DFT results

| formula | system | theory | remark | result |
|---|---|---|---|---|
| Si(SiH3)2F-SiH3 silicon model cluster with its Si-Si bond oxidized by H2O2 + F⁻ in aqueous solution | 3 further explicit waters, etchant at 1 mol/L, its parts already together, multistep oxidation | PBE0-D3(BJ)/SMD//B3LYP-D4 | this method missed its lab check | Gibbs free energy barrier at 25 °C (largest rise from the reactants or any preceding minimum) 35.6 kJ/mol; per-bond log10 TST rate (rate in s⁻¹) for 1 M preassociated etchant at T = 25 °C 6.5 |
| Si–N bond scission by aqueous HF/H3PO4 in the SiN_x model cluster Si(NH2)3-N(SiH3)2 | 3 further explicit waters, etchant at 1 mol/L, its parts already together, associative path | ωB97M-V/SMD//B3LYP-D4 | this method missed its lab check; probably overstates the barrier, as another protonated group would leave first; rough, as its top isn't a saddle; ωB97M-V's Si-N barriers are far below those from measured etch rates | Gibbs free energy barrier at 25 °C (largest rise from the reactants or any preceding minimum) 119.7 kJ/mol |
| H3O⁺-mediated hydrolysis of the Si–C bond of the SiC or SiCO model cluster SiF3-CH2CH2SiH3 in water | 3 further explicit waters, etchant at 1 mol/L, associative path | r²SCAN-D4/SMD//B3LYP-D4 | this method missed its lab check; probably too high, as the hydronium must stay beside the bond | Gibbs free energy barrier at 25 °C (largest rise from the reactants or any preceding minimum) 161.1 kJ/mol; log10 of the reaction rate per bond in 1/s from the Eyring equation at 25 °C with 1 M etchant -15.4 |
| H3PO4-induced Si–O bond scission in Si(CH3)(OH)2–OSiH3 (low-k OSG cluster model) in water | 4 further explicit waters, etchant at 1 mol/L, an alternative to the lowest path found, associative path | ωB97M-V/C-PCM//B3LYP-D4 | this method missed its lab check | Gibbs free energy barrier at 25 °C (largest rise from the reactants or any preceding minimum) 88.7 kJ/mol |
| aqueous Y-O scission with the HF/H3O⁺ pair as the etchant (Y(OH)2(H2O)-OY(OH)2(H2O) cluster for Y2O3) | 3 further explicit waters, etchant at 1 mol/L, its parts already together, a path on which the metal first binds the new group | r²SCAN-D4/SMD//B3LYP-D4 | this method missed its lab check; the metal has fewer neighbors than in many solids, so may react far more easily than its film; the metal may hold too few waters; ωB97M-V's barriers on metals are below measured ones; forms with a further bridge, which can be much lower, were left out | Gibbs free energy barrier at 25 °C (largest rise from the reactants or any preceding minimum) 38.1 kJ/mol; per-bond log10 TST rate (rate in s⁻¹) for 1 M preassociated etchant at T = 25 °C 6.1 |
| bond-breaking attack by water, assisted by H2NCH2CH2NH2, on the Si–C bond of the low-k SiOCH model cluster Si(OSiH3)2(OH)–CH3 in the aqueous phase | 3 further explicit waters, etchant at 1 mol/L, associative path | ωB97M-V/C-PCM//B3LYP-D4 | this method missed its lab check | Gibbs free energy barrier at 25 °C (largest rise from the reactants or any preceding minimum) 152.6 kJ/mol; log10 of the reaction rate per bond in 1/s from the Eyring equation at 25 °C with 1 M etchant -13.9 |